When a neutral Ta vacancy (site 3 of 3) in ZrTa7C8 (I4/mmm) (32-atom cell) is calculated with GGA-PBEsol, the average outward relaxation of the first-neighbor shell around the defect is 0.048 angstrom and the maximum host-atom displacement is 0.080 angstrom. We ran GGA-PBE on Hf2TiCo3Ge2Si (Pm) (remark: doubtful: it includes the strain energy of another functional's geometry) and found that its E_form is -0.62 eV atom⁻¹. We ran r²SCAN on WMoO6 (Pm) (remark: doubtful: it includes the strain energy of another functional's geometry) and found that its E_form is -2.13 eV atom⁻¹. We ran GGA-PBE on a (110)-oriented slab of InAs (indium(III) arsenide) (~9 Å thick, outermost As replaced by N) and found that its ionization energy is 4.79 eV. We ran r²SCAN on a neutral titanium vacancy in rutile titania (supercell of 24 atoms) and found that its total spin moment ms of the cell is 4 μB. We ran LAK on NbC (I4/mmm) (under +1.6% of biaxial strain in the (001) plane) and found that its near-Fermi-level density of states (DOS, window half-width ≈ 0.4 eV) is 0.356 states/eV per atom. We ran GGA-PBE on ScLaBiFeO6 (R3) (remark: not the ground state) and found that its calculated Eg is 0.82 eV. When CdZn4S4Te (R3m) is calculated with MACE-MPA-0 (machine-learned potential), the E_form is -0.67 eV atom⁻¹. When corundum vanadium(III) oxide (0001) (t_film = 4.7 Å) is calculated with GGA-PBEsol, the surface energy is 1.88 J m-2. When the (100) face of HfGeO4 (hafnium germanate) (Cmmm) (t_film = 13.0 Å) is calculated with HSE06@PBE, the calculated Eg is 2.84 eV. When TiWTe8 (P422) is calculated with GGA-PBEsol, the average volume per atom is 27.8 A^3/atom. We ran GGA-PBEsol on a (11-20)-oriented slab of AlCu (approximately 8 Å thick, {110} in cubic notation, with rhodium replacing the outermost copper) (remark: doubtful) and found that its near-Fermi-level density of states (DOS, window half-width ≈ 0.2 eV) is 0.419 states/eV per atom. We ran PET-OMAD-S+D3(BJ) (machine-learned potential) on InGaSSe (R3m) and found that its GH is 13.46 GPa, its Young's modulus (Voigt–Reuss–Hill average) is 35.85 GPa, its C11 is 83.29 GPa, its C12 is 30.15 GPa, its C13 is 14.36 GPa and its C33 is 50.87 GPa. When nitrogen on the oxygen site (site 1 of 5) in TaNbO5 (Pmc21) (doped with 10% nitrogen) is calculated with revTPSS, the total spin moment ms of the cell is 1 μB and the largest on-site spin moment is 0.541 μB. We ran GGA-PBE on TiGeSi (010) (C2/c) (t_film = 8.4 Å) and found that its WF is 4.45 eV. We ran HSE06@PBE on the (001) surface of alpha-cristobalite SiO2 (P41212) (8.7 Å film) and found that its ionization energy is 9.50 eV. Experiment gives SiO2 (amorphous) an ionisation energy of 9.4 eV. We ran r²SCAN on a neutral molybdenum vacancy in W4MoN5 (P-6m2) (40-atom cell, chemical potentials of the pure elements) (remark: doubtful) and found that its defect formation energy is -1.45 eV. We ran GGA-PBEsol on KMgSb (10-10) (P63mc) (t_film = 8.3 Å) and found that its surface energy is 0.35 J m-2. We ran PET-OMat-S (machine-learned potential) on Si6Ge5C (P1) and found that its alloy formation enthalpy from the Imm2 parent compounds SiGe and SiC is 80.10 meV/atom. When MoCoSi (F-43m) is calculated with GGA-PBE (remark: doubtful), the near-Fermi-level density of states (DOS, window half-width ≈ 0.4 eV) is 1.030 states/eV per atom and the DOS spin polarization near EF is 36.45 %. When an isolated sheet of CaCl2 (calcium chloride) (R-3m) (layer count 2) is calculated with HSE06@PBE, the ionization energy is 9.01 eV. We ran HSE06@PBE on Ge2N2O (010) (Cmc21) (t_film = 5.8 Å) and found that its electron affinity (EA) is 4.55 eV. When the (10-10) surface of HfZr2CN2 (P-3m1) (8.4 Å film) is calculated with r²SCAN (remark: doubtful: it includes the strain energy of another functional's geometry), the surface energy is 2.82 J m-2. When an isolated sheet of Sb2S3 (antimony sulfide) is calculated with r²SCAN, the ionization energy is 6.24 eV.